Computed values

Formula & Case & Functional & Remark & Result \\
\hline
5-atom Pt cluster on bare Ti-terminated TiN(111) & lowest-energy structure found, unreacted with the surface & RPBE & the same calculation in r2SCAN+rVV10 missed its lab check; a larger cell may hold a lower, longer shape; the slab's magnetism may be an artefact & −E$_{form}$ per atom of the adsorbed cluster, relative to isolated adatoms (positive = stable) 0.10 eV; adatom detachment energy (one atom, final state an isolated adatom) 0.15 eV; ΔE per atom relative to bulk metal -1.44 eV; average energy per atom needed to remove all atoms of the cluster from the surface to vacuum as free atoms 6.27 eV; energy required to break up into separate 3- and 2-atom clusters on the surface 0.29 eV \\
6-atom Ta cluster on CH$_3$-terminated Si(111), with one CH$_3$ per top-layer Si atom & lowest-energy structure found, unreacted with the surface & r2SCAN+rVV10 & this method missed its lab check; may include a change of the surface itself; rests on an intact structure that is metastable against reacting with the surface & −E$_{form}$ per atom of the adsorbed cluster, relative to isolated adatoms (positive = stable) 4.65 eV; adatom detachment energy (one atom, final state an isolated adatom) 5.83 eV \\
supported W6 cluster on SiO$_2$(101) in the α-cristobalite phase (NH$_2$ density 4.9 nm⁻²) & lowest-energy structure found, unreacted with the surface & PBEsol & the same calculation in r2SCAN+rVV10 missed its lab check; may include a change of the surface itself; rests on an intact structure that is metastable against reacting with the surface; the surface is metastable, as it has a lower form & −E$_{form}$ per atom of the adsorbed cluster, relative to isolated adatoms (positive = stable) 4.43 eV; adatom detachment energy (one atom, final state an isolated adatom) 5.68 eV; ΔE per atom relative to bulk metal 3.45 eV; average energy per atom needed to remove all atoms of the cluster from the surface to vacuum as free atoms 5.70 eV; energy required to break up into separate 4- and 2-atom clusters on the surface 6.20 eV; energy required to break up into separate 3- and 3-atom clusters on the surface 6.90 eV \\